Calculated properties

According to DFT-r2SCAN, the (221) surface of A15 Nb3Ga [Pm-3n] has an E_vac − EF of 3.9 eV.
At the DFT-r2SCAN level, the (100) Hf3Ti4Fe16Sb surface [P-43m, #215] shows an E_vac − EF of 4.0 eV.
At the DFT-r2SCAN level, the (201) CrIrO5 surface [C2, #5] shows an E_vac − EF of 6.9 eV.
At the DFT-r2SCAN level, the (112) Nb4V3Mn11 surface [P4/mmm, #123] shows an E_vac − EF of 4.2 eV.
According to DFT-r2SCAN, the (10-12) Sc2VFe3 surface [P6_3/mmc, #194] has an E_vac − EF of 3.4 eV.
According to DFT-r2SCAN, the (113) LuTaRu4Sn2 surface [P4/mmm, #123] has an E_vac − EF of 3.9 eV.
According to DFT-r2SCAN, the (111) FeCo2B surface [Pnma, #62] has an E_vac − EF of 4.5 eV.
According to r2SCAN+rVV10, the (013) surface of ZnSn2Sb2 [Imma] has an E_vac − EF of 4.6 eV.